Simulation summary

Cu10ScSr (space group P6/mmm), ε_[0001] = +1.5%, uniaxial
functional: DFT-PBE
DOS within ~0.4 eV of EF: 0.498 states/eV per atom
strain-induced change in total energy: 1.561 meV per atom
σ_uniaxial (tensile > 0): 1.968 GPa

Y2TaNbO8 (space group C222)
functional: PET-MAD-S 1.6+D3(BJ) (machine-learned potential)
cell volume per atom: 14.6 Å^3/atom

zinc-blende gallium(III) arsenide, biaxially strained by +1.5% in the (110) plane
functional: r²SCAN+D3(BJ)
lowest Γ-point phonon frequency excluding acoustic modes (imaginary reported as negative): 263.6 1/cm

Al4TeSeS2 (space group P3m1)
functional: PBE+D3(BJ)
remark: doubtful: the gap is so narrow that the bands may be inverted
mh* (harmonic average over directions): 0.306 m₀

Sn2WSiO8 (space group R3m)
functional: DFT-r2SCAN
electron band mass: 0.70 m₀

Sb3AlPAs3 (space group Pm)
functional: DFT-PBEsol
volumetric mass density: 5.847 g/cm³
nearest-neighbor distance averaged over all atoms: 2.623 angstrom
cell parameter a: 4.146 angstrom
unit-cell parameter b: 3.994 angstrom
c: 11.12 angstrom
interaxial angle β in the conventional cell: 91.54 deg

HfSnO4 (space group P-3m1), -1% biaxial strain in the (0001) plane
functional: PBE+D3(BJ)
cell parameter a: 3.192 angstrom
c: 9.257 angstrom
volumetric mass density: 7.341 g/cm³
nearest-neighbor distance averaged over all atoms: 2.099 angstrom
smallest first-neighbour distance of tin: 2.109 angstrom
distance from Sn to its farthest first-shell neighbor: 2.109 angstrom

BaHf3O6 (space group P4/mmm)
functional: DFT-PBEsol
remark: doubtful: the cells may be in different spin or electronic states, so their differences needn't come from the stated change
DOS within ~0.2 eV of EF: 0.499 states/eV per atom

BaSrTiNbO6 (space group F-43m)
functional: DFT-PBEsol
remark: without LO-TO splitting
top zone-centre optical mode: 759 1/cm

Zr3HfCN3 (space group Amm2)
functional: DFT-PBEsol
DOS within ~0.2 eV of EF: 0.264 states/eV per atom

BiBaLi (space group P-6m2)
functional: GW (G0W0@PBE)
calculated minimum direct energy gap: 0.807 eV

21R-silicon carbide, ε_[0001] = -0.75%, uniaxial
functional: EDIP (force field)
strain-induced change in total energy: 0.745 meV per atom
σ_uniaxial (tensile > 0): -3.076 GPa

silver(I) chloride (AgCl) (space group Fm-3m), with the lattice vectors of AgBr
functional: GW (G0W0@PBE)
calculated minimum direct energy gap: 3.888 eV
experimental value: unstrained AgCl (Fm-3m): smallest direct gap = 5.15 eV (single crystal, direct transition at zone centre)

Pd3Fe2Mn (space group P4/mmm)
functional: DFT-PBE
cell parameter a: 2.775 angstrom
c: 11.11 angstrom
volumetric mass density: 9.435 g/cm³
nearest-neighbor distance averaged over all atoms: 2.689 angstrom
smallest first-neighbour distance of manganese: 2.724 angstrom
distance from Mn to its farthest first-shell neighbor: 2.775 angstrom

Hf8O13 (space group R-3), +1.6% equibiaxial strain in (10-10), other strain components zero
functional: PBE0@PBE
calculated electronic band gap: 2.03 eV

Al4CuAu (space group I422), ε_[001] = -1%, uniaxial
functional: DFT-PBEsol
cell volume per atom: 15.9 Å^3/atom